DFT results

r2SCAN meta-GGA predicts that AgLi2AcBi2 [P-3m1] has an average electron effective mass of 0.26 m0.
HLE16 predicts that Na4BaAs2 [R-3m] (+1% biaxial strain in the (10-10) plane) has an average electron effective mass of 0.18 m0.
r²SCAN+D3(BJ) predicts that the potassium fluoride KF5 [No. 141] has an average electron effective mass of 0.47 m0.
DFT (PBEsol) gives Cd2MgS2Se [No. 44] an average electron effective mass of 0.15 m0.